Relaxed structures from a DFT study of these cases:
- atomic S on the stepped Mo(321) surface; 1.8 S atoms/nm²
- subsurface interstitial S under the stepped Mo(321) surface; 1.8 S atoms/nm²
- inward diffusion of S at the stepped Mo(321) surface; 1.8 S atoms/nm²
- outward diffusion of S at the stepped Mo(321) surface; 1.8 S atoms/nm²
- the transition state for diffusion of S into the stepped Mo(321) surface; 1.8 S atoms/nm²

They can include metastable forms, forms that only their symmetry keeps from distorting, and reference structures, such as a clean host or a free molecule. Many lattices were held, and may come from another functional. Learned potentials proposed many of the starting structures, and made any amorphous part.

A slab (39 Mo and 1 S atoms), relaxed in rev-vdW-DF2 with the first 12 atoms held:
40
Lattice="8.1806 0 0 -3.6358 6.802 0 0 0 23.6" pbc="T T F"
Mo 0.909 1.943 5.5
Mo 3.636 1.943 5.5
Mo 6.363 1.943 5.5
Mo 0 4.373 6.341
Mo 2.727 4.373 6.341
Mo 5.454 4.373 6.341
Mo 0 0 7.183
Mo 2.727 0 7.183
Mo 5.454 0 7.183
Mo -0.909 2.429 8.025
Mo 1.818 2.429 8.025
Mo 4.545 2.429 8.025
Mo -1.852 4.843 8.81
Mo 0.879 4.844 8.802
Mo 3.604 4.85 8.808
Mo 0.882 0.472 9.682
Mo 3.61 0.47 9.677
Mo 6.335 0.464 9.683
Mo -0.014 2.903 10.523
Mo 2.713 2.912 10.525
Mo 5.432 2.912 10.524
Mo -0.909 5.332 11.347
Mo 1.819 5.335 11.389
Mo 4.545 5.344 11.39
Mo 1.831 0.954 12.23
Mo 4.56 0.967 12.219
Mo 7.267 0.974 12.233
Mo -1.811 3.425 13.038
Mo 0.916 3.381 13.046
Mo 3.635 3.365 13.07
Mo -2.761 5.815 13.934
Mo -0.06 5.811 13.88
Mo 2.741 5.821 13.937
Mo -0.046 1.463 14.631
Mo 2.632 1.409 14.671
Mo 5.391 1.442 14.702
Mo -1.021 3.811 15.401
Mo 4.527 3.806 15.407
Mo 1.8 3.856 15.383
S 1.252 6.219 15.987

A slab (39 Mo and 1 S atoms), relaxed in rev-vdW-DF2 with the first 12 atoms held:
40
Lattice="8.1806 0 0 -3.6358 6.802 0 0 0 23.6" pbc="T T F"
Mo 0.909 1.943 5.5
Mo 3.636 1.943 5.5
Mo 6.363 1.943 5.5
Mo 0 4.373 6.341
Mo 2.727 4.373 6.341
Mo 5.454 4.373 6.341
Mo 0 0 7.183
Mo 2.727 0 7.183
Mo 5.454 0 7.183
Mo -0.909 2.429 8.025
Mo 1.818 2.429 8.025
Mo 4.545 2.429 8.025
Mo -1.848 4.846 8.803
Mo 0.875 4.847 8.809
Mo 3.602 4.844 8.804
Mo 0.885 0.465 9.676
Mo 3.608 0.467 9.683
Mo 6.333 0.471 9.687
Mo -0.01 2.906 10.525
Mo 2.708 2.905 10.527
Mo 5.436 2.916 10.52
Mo -0.902 5.338 11.386
Mo 1.823 5.335 11.379
Mo 4.554 5.337 11.367
Mo 1.826 0.962 12.242
Mo 4.542 0.967 12.233
Mo 7.272 0.95 12.196
Mo 6.364 3.371 13.047
Mo 0.899 3.384 13.067
Mo 3.638 3.401 13.051
Mo -2.754 5.824 13.915
Mo -0.018 5.792 13.935
Mo 2.733 5.851 13.902
Mo 5.397 1.452 14.623
Mo -0.059 1.393 14.684
Mo 2.684 1.403 14.664
Mo 1.875 3.833 15.375
Mo -1.054 3.878 15.416
Mo 4.492 3.86 15.408
S 0.423 2.527 16.815

A slab (39 Mo and 1 S atoms), relaxed in rev-vdW-DF2 with the first 12 atoms held:
40
Lattice="8.1806 0 0 -3.6358 6.802 0 0 0 23.6" pbc="T T F"
Mo 0.909 1.943 5.5
Mo 3.636 1.943 5.5
Mo 6.363 1.943 5.5
Mo 0 4.373 6.341
Mo 2.727 4.373 6.341
Mo 5.454 4.373 6.341
Mo 0 0 7.183
Mo 2.727 0 7.183
Mo 5.454 0 7.183
Mo -0.909 2.429 8.025
Mo 1.818 2.429 8.025
Mo 4.545 2.429 8.025
Mo -1.856 4.845 8.797
Mo 0.878 4.845 8.806
Mo 3.6 4.85 8.811
Mo 0.887 0.47 9.689
Mo 3.609 0.471 9.684
Mo 6.341 0.471 9.682
Mo -0.012 2.909 10.525
Mo 2.72 2.922 10.525
Mo 5.445 2.919 10.511
Mo -0.897 5.316 11.357
Mo 1.865 5.318 11.37
Mo 4.563 5.345 11.381
Mo 4.565 0.973 12.212
Mo 7.264 0.956 12.245
Mo 1.769 1.056 12.205
Mo 6.361 3.333 13.056
Mo 0.903 3.426 13.085
Mo 3.654 3.407 13.072
S -0.331 6.134 13.473
Mo -2.725 5.79 13.93
Mo 2.711 5.815 13.951
Mo -0.059 1.41 14.695
Mo 2.679 1.473 14.686
Mo 5.42 1.394 14.766
Mo -0.998 3.743 15.402
Mo 4.532 3.835 15.419
Mo 1.811 3.837 15.45
Mo 0.405 6.057 15.574

A slab (39 Mo and 1 S atoms), relaxed in rev-vdW-DF2 with the first 12 atoms held:
40
Lattice="8.1806 0 0 -3.6358 6.802 0 0 0 23.6" pbc="T T F"
Mo 0.909 1.943 5.5
Mo 3.636 1.943 5.5
Mo 6.363 1.943 5.5
Mo 0 4.373 6.341
Mo 2.727 4.373 6.341
Mo 5.454 4.373 6.341
Mo 0 0 7.183
Mo 2.727 0 7.183
Mo 5.454 0 7.183
Mo -0.909 2.429 8.025
Mo 1.818 2.429 8.025
Mo 4.545 2.429 8.025
Mo -1.847 4.841 8.813
Mo 0.877 4.848 8.801
Mo 3.601 4.85 8.806
Mo 0.892 0.468 9.675
Mo 3.614 0.468 9.681
Mo 6.342 0.474 9.681
Mo -0.017 2.892 10.53
Mo 2.717 2.91 10.526
Mo 5.436 2.916 10.52
Mo -0.898 5.339 11.371
Mo 1.83 5.341 11.392
Mo 4.585 5.354 11.356
Mo 1.829 0.951 12.235
Mo 4.542 1 12.203
Mo 7.266 0.965 12.201
Mo 0.861 3.321 13.028
Mo -1.816 3.408 13.048
Mo 3.643 3.406 13.074
S 2.379 5.463 13.708
Mo -0.024 5.824 13.929
Mo -2.761 5.802 13.953
Mo -0.03 1.449 14.696
Mo 2.686 1.409 14.674
Mo 5.397 1.465 14.677
Mo -0.967 3.847 15.414
Mo 1.773 3.791 15.353
Mo 4.585 3.849 15.456
Mo 3.211 6.284 15.619

A slab (39 Mo and 1 S atoms), relaxed in rev-vdW-DF2 with the first 12 atoms held:
40
Lattice="8.1806 0 0 -3.6358 6.802 0 0 0 23.6" pbc="T T F"
Mo 0.909 1.943 5.5
Mo 3.636 1.943 5.5
Mo 6.363 1.943 5.5
Mo 0 4.373 6.341
Mo 2.727 4.373 6.341
Mo 5.454 4.373 6.341
Mo 0 0 7.183
Mo 2.727 0 7.183
Mo 5.454 0 7.183
Mo -0.909 2.429 8.025
Mo 1.818 2.429 8.025
Mo 4.545 2.429 8.025
Mo 1.052 4.779 8.549
Mo -1.947 4.838 8.769
Mo 3.621 4.879 8.896
Mo 6.289 0.521 9.749
Mo 0.792 0.515 9.811
Mo 3.548 0.604 9.754
S -0.233 5.169 10.277
Mo -0.112 2.883 10.641
Mo 2.65 2.97 10.621
Mo 5.335 2.951 10.685
Mo 1.728 5.423 11.563
Mo 4.385 5.41 11.55
Mo -1.236 5.53 12.15
Mo 4.398 1.031 12.441
Mo 7.125 1.012 12.41
Mo 1.646 1.136 12.444
Mo 3.469 3.502 13.236
Mo 6.169 3.397 13.333
Mo 0.731 3.498 13.296
Mo 2.561 5.886 14.142
Mo -2.974 5.914 14.305
Mo -0.2 5.898 14.403
Mo 5.196 1.477 14.831
Mo -0.237 1.493 14.871
Mo 2.463 1.569 14.871
Mo 1.613 3.896 15.619
Mo 4.318 3.884 15.626
Mo -1.134 3.817 15.683

A slab (39 Mo and 1 S atoms), relaxed in rev-vdW-DF2 with the first 12 atoms held:
40
Lattice="8.1806 0 0 -3.6358 6.802 0 0 0 23.6" pbc="T T F"
Mo 0.909 1.943 5.5
Mo 3.636 1.943 5.5
Mo 6.363 1.943 5.5
Mo 0 4.373 6.341
Mo 2.727 4.373 6.341
Mo 5.454 4.373 6.341
Mo 0 0 7.183
Mo 2.727 0 7.183
Mo 5.454 0 7.183
Mo -0.909 2.429 8.025
Mo 1.818 2.429 8.025
Mo 4.545 2.429 8.025
Mo -1.845 4.847 8.815
Mo 0.886 4.847 8.833
Mo 3.613 4.851 8.824
Mo 3.587 0.424 9.608
Mo 0.893 0.469 9.694
Mo 6.393 0.46 9.683
Mo 0.012 2.924 10.538
Mo 5.479 2.909 10.533
Mo 2.671 2.994 10.521
Mo -0.898 5.308 11.446
Mo 4.556 5.341 11.428
Mo 1.814 5.438 11.463
S 4.215 1.207 11.665
Mo 7.371 0.947 12.222
Mo 1.849 0.932 12.317
Mo 3.649 3.345 13.056
Mo -1.721 3.429 13.079
Mo 0.959 3.376 13.112
Mo 5.158 1.13 13.785
Mo -0.03 5.737 14.041
Mo -2.724 5.776 14.016
Mo 2.843 5.621 14.13
Mo -0.247 1.376 14.762
Mo 2.554 1.352 14.82
Mo 4.622 3.502 15.403
Mo -0.982 3.732 15.478
Mo 1.77 3.673 15.476
Mo 5.7 1.116 16.043

A slab (39 Mo and 1 S atoms), relaxed in rev-vdW-DF2 with the first 12 atoms held:
40
Lattice="8.1806 0 0 -3.6358 6.802 0 0 0 23.6" pbc="T T F"
Mo 0.909 1.943 5.5
Mo 3.636 1.943 5.5
Mo 6.363 1.943 5.5
Mo 0 4.373 6.341
Mo 2.727 4.373 6.341
Mo 5.454 4.373 6.341
Mo 0 0 7.183
Mo 2.727 0 7.183
Mo 5.454 0 7.183
Mo -0.909 2.429 8.025
Mo 1.818 2.429 8.025
Mo 4.545 2.429 8.025
Mo 3.605 4.842 8.813
Mo -1.85 4.851 8.811
Mo 0.88 4.855 8.805
Mo 0.884 0.463 9.681
Mo 3.617 0.488 9.668
Mo 6.341 0.472 9.696
Mo 0.046 2.896 10.481
Mo 2.718 2.908 10.525
Mo 5.427 2.908 10.546
Mo 1.825 5.347 11.362
Mo -0.898 5.363 11.366
Mo 4.489 5.363 11.361
Mo 1.823 0.931 12.236
Mo 4.534 0.956 12.245
Mo 7.258 0.99 12.299
S -1.548 3.404 12.528
Mo 0.928 3.367 13.057
Mo 3.661 3.369 13.084
Mo -2.772 5.764 13.883
Mo 2.725 5.761 13.903
Mo 0.059 5.877 14.003
Mo 5.276 1.265 14.73
Mo 2.591 1.429 14.742
Mo 0.013 1.175 14.8
Mo -1.335 3.468 14.82
Mo 1.621 3.77 15.395
Mo 4.277 3.81 15.451
Mo -1.324 5.742 15.983

A slab (39 Mo and 1 S atoms), relaxed in rev-vdW-DF2 with the first 12 atoms held:
40
Lattice="8.1806 0 0 -3.6358 6.802 0 0 0 23.6" pbc="T T F"
Mo 0.909 1.943 5.5
Mo 3.636 1.943 5.5
Mo 6.363 1.943 5.5
Mo 0 4.373 6.341
Mo 2.727 4.373 6.341
Mo 5.454 4.373 6.341
Mo 0 0 7.183
Mo 2.727 0 7.183
Mo 5.454 0 7.183
Mo -0.909 2.429 8.025
Mo 1.818 2.429 8.025
Mo 4.545 2.429 8.025
Mo -1.853 4.85 8.822
Mo 0.88 4.839 8.821
Mo 3.609 4.837 8.819
Mo 6.408 0.451 9.604
Mo 0.899 0.469 9.709
Mo 3.553 0.455 9.657
Mo 0 2.917 10.539
Mo 5.44 2.938 10.541
Mo 2.673 2.954 10.56
Mo -0.939 5.322 11.449
Mo 1.795 5.339 11.441
Mo 4.543 5.353 11.423
S 4.887 0.848 11.513
Mo 7.307 0.959 12.239
Mo 1.861 0.958 12.308
Mo 0.907 3.357 13.113
Mo 3.594 3.428 13.074
Mo -1.795 3.459 13.092
Mo 4.969 1.205 13.815
Mo -0.083 5.736 14.023
Mo -2.784 5.828 14.011
Mo 2.756 5.671 14.139
Mo -0.328 1.405 14.748
Mo 2.481 1.379 14.824
Mo 4.56 3.591 15.423
Mo 1.713 3.715 15.48
Mo -1.045 3.785 15.483
Mo 5.657 1.187 16.038

A slab (39 Mo and 1 S atoms), relaxed in rev-vdW-DF2 with the first 12 atoms held:
40
Lattice="8.1806 0 0 -3.6358 6.802 0 0 0 23.6" pbc="T T F"
Mo 0.909 1.943 5.5
Mo 3.636 1.943 5.5
Mo 6.363 1.943 5.5
Mo 0 4.373 6.341
Mo 2.727 4.373 6.341
Mo 5.454 4.373 6.341
Mo 0 0 7.183
Mo 2.727 0 7.183
Mo 5.454 0 7.183
Mo -0.909 2.429 8.025
Mo 1.818 2.429 8.025
Mo 4.545 2.429 8.025
Mo -1.849 4.842 8.816
Mo 0.876 4.846 8.807
Mo 3.598 4.847 8.813
Mo 0.886 0.478 9.675
Mo 3.612 0.467 9.677
Mo 6.336 0.468 9.678
Mo -0.006 2.918 10.507
Mo 2.712 2.914 10.525
Mo 5.443 2.903 10.523
Mo 4.601 5.331 11.308
Mo -0.891 5.332 11.385
Mo 1.821 5.343 11.432
Mo 1.817 0.938 12.238
Mo 4.498 0.99 12.183
Mo 7.262 0.963 12.237
Mo 0.85 3.308 13.032
Mo -1.826 3.433 13.042
Mo 3.589 3.415 13.096
S 2.999 5.791 13.513
Mo -2.775 5.788 13.946
Mo 0.126 5.793 13.955
Mo 2.626 1.331 14.667
Mo -0.124 1.414 14.748
Mo 5.361 1.514 14.653
Mo 1.73 3.671 15.412
Mo -1 3.815 15.401
Mo 4.483 3.79 15.457
Mo 2.229 6.088 15.62

A slab (39 Mo and 1 S atoms), relaxed in rev-vdW-DF2 with the first 12 atoms held:
40
Lattice="8.1806 0 0 -3.6358 6.802 0 0 0 23.6" pbc="T T F"
Mo 0.909 1.943 5.5
Mo 3.636 1.943 5.5
Mo 6.363 1.943 5.5
Mo 0 4.373 6.341
Mo 2.727 4.373 6.341
Mo 5.454 4.373 6.341
Mo 0 0 7.183
Mo 2.727 0 7.183
Mo 5.454 0 7.183
Mo -0.909 2.429 8.025
Mo 1.818 2.429 8.025
Mo 4.545 2.429 8.025
Mo 0.881 4.843 8.786
Mo 3.609 4.847 8.823
Mo -1.859 4.855 8.828
Mo 0.889 0.462 9.682
Mo 3.603 0.476 9.657
Mo 6.34 0.476 9.672
Mo -0.023 2.906 10.5
Mo 2.737 2.924 10.506
Mo 5.439 2.943 10.517
Mo 1.735 5.336 11.307
Mo -0.878 5.333 11.352
Mo 1.853 0.961 12.164
Mo 4.544 0.986 12.197
Mo 7.299 1.007 12.172
Mo -1.769 3.361 13.029
S 3.278 5.668 13.018
Mo 3.649 3.342 13.052
Mo 0.914 3.366 13.055
Mo -2.663 5.783 13.716
Mo 0.159 5.805 13.998
Mo 2.738 1.371 14.679
Mo 5.444 1.418 14.697
Mo 0.005 1.462 14.767
Mo 3.095 5.988 15.255
Mo 1.738 3.726 15.427
Mo 4.568 3.755 15.459
Mo -0.99 3.904 15.464
Mo -2.07 6.228 16.004

A slab (39 Mo and 1 S atoms), relaxed in rev-vdW-DF2 with the first 12 atoms held:
40
Lattice="8.1806 0 0 -3.6358 6.802 0 0 0 23.6" pbc="T T F"
Mo 0.909 1.943 5.5
Mo 3.636 1.943 5.5
Mo 6.363 1.943 5.5
Mo 0 4.373 6.341
Mo 2.727 4.373 6.341
Mo 5.454 4.373 6.341
Mo 0 0 7.183
Mo 2.727 0 7.183
Mo 5.454 0 7.183
Mo -0.909 2.429 8.025
Mo 1.818 2.429 8.025
Mo 4.545 2.429 8.025
Mo -1.854 4.85 8.811
Mo 0.871 4.845 8.798
Mo 3.604 4.845 8.806
Mo 0.888 0.471 9.682
Mo 3.613 0.469 9.688
Mo 6.335 0.471 9.683
Mo -0.009 2.918 10.511
Mo 2.715 2.909 10.525
Mo 5.446 2.921 10.524
Mo -0.891 5.345 11.382
Mo 1.831 5.317 11.36
Mo 4.591 5.317 11.369
Mo 1.81 0.955 12.245
Mo 7.29 0.973 12.212
Mo 4.496 1.054 12.206
Mo 0.908 3.333 13.056
Mo -1.799 3.407 13.072
Mo 3.631 3.423 13.081
S 2.397 6.132 13.479
Mo -2.746 5.814 13.949
Mo -0.001 5.791 13.931
Mo 2.666 1.409 14.697
Mo 5.404 1.473 14.685
Mo -0.036 1.388 14.765
Mo 1.727 3.745 15.395
Mo -0.925 3.834 15.418
Mo 4.532 3.841 15.444
Mo 3.128 6.07 15.585
